DFT results

formula, symmetry, system, method, remark, result
amorphous Ga2O3, -, "Ga atom (bonded to 5 O; 3.70 Å from the defect) at an O vacancy holding one H (charge +1; as H on metal; the missing O was bonded to 3 Ga; nearest metals Ga at 1.7 Å, Ga at 2.0 Å, Ga at 2.0 Å, Ga at 2.9 Å and Ga at 3.1 Å)", HSE06 on r²SCAN geometries, "such values missed their lab check; a learned potential made the glass; the sign means little, as η is near 1", nuclear quadrupole coupling constant C_Q of ⁷¹Ga -16.9 MHz
bare Mo(110), -, "HfCl4 adsorbed on a full inhibitor layer of bis(dimethylamino)dimethylsilane (bound by SiMe2(NMe2)2 → SiC6H17N2* + ½ H2; 2.0 per nm²), 1.54 nm² cell", rev-vdW-DF2//r²SCAN+rVV10, not checked against measurements; it binds more strongly between the inhibitors, ΔE_ads for the molecularly adsorbed state (negative = stable) -0.45 eV
bare Ru(0001), -, "reaction [C2H3N3]* + Ru(tmm)(CO)3 → [C2H3N3]Ru(tmm)(CO)2* + CO (Ru(tmm)(CO)3 = tricarbonyl(trimethylenemethane)ruthenium) at a full inhibitor layer of 1,2,4-triazole (bound by triazole → C2H3N3*; 3.8 per nm²), less one molecule per cell,, 1.57 nm² cell", r²SCAN+rVV10, not checked against measurements, reaction energy from the separated reactants to the adsorbed products -3.50 eV
gas-phase abstraction Co(acac)2 + H → Co(CH3C(O)CHC(CH2)O)(acac) + H2, -, acac: acetylacetonate, r²SCAN-D4//ωB97X-D3(BJ), the same calculation in ωB97M-V missed its lab check on activation energies, "activation enthalpy at 298 K (from separated reactants, quintet path) -4.3 kJ/mol"
H at an interstitial site in amorphous Ga-Zn oxide (Ga:Zn = 5:1 at. ratio), -, "174-atom sample no. 2, Fermi level at the conduction band minimum, against ½H2", DD-PBE0, a learned potential made the glass; not checked against measurements, "formation energy at the most stable site in charge state +1 0.52 eV; lowest formation energy over sites at charge -1, considering only hydride configurations at -1 -0.34 eV"
adsorbate layer of CH3O on Si-terminated C54-type TiSi2(111), -, 1.36 nm² cell, rev-vdW-DF2, the surface itself rearranges; lies above a mixture of thinner and denser layers in rev-vdW-DF2, Φ(θ = 4.4 nm⁻²) 3.64 eV; average Bader charge per adsorbate at a coverage of 4.4 nm⁻² -0.83 e
otherwise H-covered Ge(001)-2×1, -, "reaction Cl* + H* → HCl(g) (recombinative desorption) at neighbouring atoms of two dimers in one row (Ge-Cl and Ge-H), 2.56 nm² cell", rev-vdW-DF2//r²SCAN+rVV10, not checked against measurements, ΔE_rxn (separated products) 1.92 eV
CHNH* ⟶ HCN* + H* at the Si-terminated (011) facet of PtSi (lattice constants b < a < c), -, -, harmonic transition-state theory on rev-vdW-DF2, this method missed its lab check on barriers, lg(k_fwd/s⁻¹) at 200 °C 0.7; lg(k_fwd/s⁻¹) at 300 °C 3.1; lg(k_fwd/s⁻¹) at 400 °C 4.8; log10 of the backward rate constant in site⁻¹ s⁻¹ at 300 °C and unit coverages 1.7
C on Si's site near the interface of SiO2 on the polar faces of 4H-SiC, -, "0.8 Å into the 4H-SiC from interface 1, the Si face, (0001), of 4H-SiC against SiO2, at a site bonded to 3 C + 1 O", r2SCAN meta-GGA, one site in one model; includes a wider rearrangement of the stack; its depth differs with its charge; the same calculation in HSE06 missed its lab check, "effective electron correlation energy, U_eff, of the defect in charge state +1 -0.36 eV; effective electron correlation energy, U_eff, of the defect in charge state 0 2.38 eV"
bixbyite In2O3, Ia-3, "Ga on In's site next to N on O's site, charge -1, on the In site with 6 O at 2.18 Å", r2SCAN meta-GGA, -, Bader effective charge of an individual In atom at a distance of 3.4 Å from the defect center 1.93 e; mean Bader charge per atom for 2 O atoms lying 3.4 Å from the defect center -1.29 e; Bader effective charge of an individual O atom at a distance of 3.5 Å from the defect center -1.29 e; Bader effective charge of an individual In atom at a distance of 3.5 Å from the defect center 1.93 e; Bader effective charge of an individual O atom at a distance of 3.7 Å from the defect center -1.30 e
"amorphous mixed oxide of indium, gallium and zinc in the atomic proportions 3:1:1", -, "Zn atom (neighbours O at 1.99, 2.01, 2.02 and 2.05 Å; nearest metal Zn at 3.13 Å; 2.4 Å from the defect) at interstitial H (charge 0; as H on metal; nearest metals In at 1.9 Å, Ga at 2.0 Å, Zn at 2.4 Å, In at 3.5 Å and Zn at 3.6 Å)", LAK on r²SCAN geometries, a learned potential made the glass; the structure isn't a minimum in HSE06; this form is never the stable one in HSE06, s-projected atomic spin population (PAW sphere) -0.004 electrons; on-site p spin magnetisation within the PAW radius -0.004 electrons; spin-up minus spin-down d occupation in the atom's PAW sphere 0.001 electrons
the reaction hfac* + N2H4* → Hhfac* + NH2NH* on Rh(211), -, "Hhfac: hexafluoroacetylacetone (enol), hfac: hexafluoroacetylacetonate", harmonic transition-state theory on RPBE//rev-vdW-DF2, -, log10 of the backward rate constant in site⁻¹ s⁻¹ at 300 °C and unit coverages 8.5
near-interfacial nitrogen vacancy in the Si2N2O/Si(001) system, -, "0.4 Å into the Si from interface 2, at a site bonded to 3 Si", r2SCAN meta-GGA, one site in one model; one charge is only metastable; the same calculation in HSE06 missed its lab check, +1/0 trap level above the silicon valence band edge 1.02 eV; +1/-1 trap level above the silicon valence band edge 0.91 eV; 0/-1 trap level above the silicon valence band edge 0.80 eV
amorphous In-Ga oxide (In:Ga = 3:1), -, "O atom (bonded to 4 In; 3.27 Å from the defect) at interstitial H (charge +1; as a hydroxyl; nearest metals Ga at 2.3 Å, In at 2.6 Å, In at 2.8 Å, In at 3.0 Å and In at 3.0 Å)", HSE06 on r²SCAN geometries, such values missed their lab check; a learned potential made the glass, ¹⁷O quadrupole coupling C_Q (eQV_zz/h) 0.62 MHz
gaseous ZrI4, -, name: zirconium tetraiodide, r²SCAN-D4//ωB97X-D3(BJ), -, vertical IP 8.96 eV
zinc-blende BP, F-43m, "C on P's site, charge -1, no free-carrier scattering, 1e20 defects/cm³", PBEsol (partly with r²SCAN force constants) + T-matrix and Boltzmann transport, "the same calculation in r2SCAN missed its lab check on dopants that give free carriers; from a small supercell, whose images affect the defect strongly", lattice thermal conductivity reduction at 300 K 25 %; additional thermal resistivity at 300 K 0.67 m K/kW